Q: What does PBEsol give for orthorhombic LaPdSi2 (lanthanum palladium silicide) (No. 63)?
A: The lowest q = 0 optical phonon frequency ν_opt (minus sign if imaginary) is 86.86 1/cm.

Q: What does PET-MAD-S 1.6 (machine-learned potential) give for trigonal Zr6CO2 (No. 162)?
A: The lowest q = 0 optical phonon frequency ν_opt (minus sign if imaginary) is 113.2 1/cm.

Task: estimate the HSE06 result for tetragonal Na2GaBO4 (No. 82).
Answer: lowest q = 0 optical phonon frequency ν_opt (minus sign if imaginary) 122.3 1/cm

Q: What does PBEsol give for trigonal HgZn3S3Se (No. 156)?
A: The lowest q = 0 optical phonon frequency ν_opt (minus sign if imaginary) is 22.46 1/cm.

Task: estimate the EAM (force field) result for trigonal Ta-W-Mo compound Ta4W2Mo3 (No. 164).
Answer: lowest q = 0 optical phonon frequency ν_opt (minus sign if imaginary) 85.40 1/cm

Task: estimate the PBEsol result for orthorhombic Ti-Co-Al compound Ti2Co2Al (No. 71).
Answer: lowest q = 0 optical phonon frequency ν_opt (minus sign if imaginary) 117.4 1/cm

Task: estimate the PBEsol result for tetragonal Li2TlAsS4 (No. 121).
Answer: lowest q = 0 optical phonon frequency ν_opt (minus sign if imaginary) 49.85 1/cm, average ε_∞ 6.767, energy at which optical absorption first reaches 10 per micrometre 2.603 eV, 589 nm reflectivity 25.62 %, refractive index at 589 nm 3.024 and optical constant k at λ = 589 nm 0.261

Task: estimate the MACE-MPA-0+D3(BJ) (machine-learned potential) result for orthorhombic Ba2Ag2O2Se (No. 71).
Answer: lowest q = 0 optical phonon frequency ν_opt (minus sign if imaginary) -39.41 1/cm